Simulation summary

Calculations on FeMnLiCl6 in C2, No. 5 with r2SCAN+U yield a maximum altermagnetic spin splitting of 0.27 eV, a mean altermagnetic spin-splitting energy ⟨ΔE⟩ of 0.036 eV and an E(lowest non-altermagnetic order) − E(lowest altermagnetic order) of 9.0 meV per magnetic atom.

Calculations on RuNaF4 in Fdd2, No. 43 with HSE06 yield a calculated VBM–CBM gap of 2.5 eV.

Calculations on Cs2RbCoF6 in Fm-3m with r2SCAN+U yield a volume per atom of 19 A^3/atom.

With r2SCAN+D4 with independent particles and HSE06's gap, at long wavelengths, we obtain for TiSbI3Cl4 in P6_3mc, No. 186 (gap: HSE06, wavelength: 589, thickness: 500) a zero-frequency IPA refractive index n(0) of 2.17 and an IPA birefringence Δn(0) in the static limit of 0.135.

With r2SCAN+U, we obtain for K2Ti3F12 in I4mm a calculated VBM–CBM gap of 1.4 eV.

Calculations on Fe4HfN5 in R3m with r2SCAN yield a maximum magnetic moment on an individual atom of 3.31 Bohr magnetons, a saturation magnetic polarisation Js of 0.00 T and a spin polarization ratio at the Fermi energy (absolute value) of 0.0 %.

With r2SCAN+U, we obtain for UYBa2O6 in Fm-3m, No. 225 a ΔEf of -3.6 eV per atom.

With r2SCAN, we obtain for Fe4ScAs2 in P4_2/mnm, No. 136 a maximum magnetic moment on an individual atom of 2.76 Bohr magnetons, a saturation magnetic polarisation Js of 1.20 T, a spin polarization ratio at the Fermi energy (absolute value) of 63 % and a min(E_non-FM) − EFM of 61 meV per magnetic atom.

Calculations on Na2PtO3 in C2/m with r2SCAN+rVV10 yield a ΔEf of -1.4 eV per atom.

With r2SCAN+U, we obtain for mullite-type Mn2PrO5 a mass per unit volume of 5.80 g/cm3 and a signed distance to the hull of all other phases (positive above) of -71 meV per atom. As measured, it has a density of 5.9 g/cm³ (X-ray).

With an independent-particle absorption spectrum with spin-orbit coupling (PBE, with HSE06's shift), we obtain for UCs2O4 in I4/mmm, No. 139 (gap: HSE06, wavelength: 589, thickness: 500) a calculated blueshift of the optical absorption onset from the electronic band gap, spin–orbit effects included of 0.56 eV, a spread in the absorption edge across light polarizations with SOC of 0.46 eV, an optical absorption coefficient at 589 nm including spin-orbit coupling of 0.00 per μm, a maximum theoretical photovoltaic efficiency of a 500 nm thick absorber layer including spin-orbit coupling of 0.5 %, a refractive index at 589 nm including spin-orbit coupling of 1.99 and a SOC-included refractive-index anisotropy Δn at 589 nm of 0.008.

With r2SCAN+U, we obtain for Ni2Ag3F7 in C2/m, No. 12 a mass per unit volume of 6.08 g/cm3 and a signed distance to the hull of all other phases (positive above) of 58 meV per atom.